Simulation summary

Crystal; Space group; Method; Heat of formation [eV/atom]
Ti3V intermetallic; Cmcm; r2SCAN meta-GGA; 0.0